Simulation summary

TiTaCN in R3m, O substituting for C, 1 in 7
functional: DFT (r2SCAN)
average DOS within approximately ±0.4 eV of the Fermi level: 0.360 states/eV per atom

tetragonal La2Au4CuGa3 in P-4m2, no. 115
functional: DFT (PBEsol)
average DOS within approximately ±0.4 eV of the Fermi level: 0.560 states/eV per atom

orthorhombic Y2PdCuAl4 in Amm2, no. 38, Zn-on-Al substitution (12-fold site), 1/16 substitution
functional: r2SCAN+SOC
average DOS within approximately ±0.4 eV of the Fermi level: 0.334 states/eV per atom

tetragonal ZnGa8Al2 in P4/mmm, no. 123, neutral Ga monovacancy (site 2 of 3), 33-atom simulation cell
functional: DFT (PBEsol)
average DOS within approximately ±0.4 eV of the Fermi level: 0.388 states/eV per atom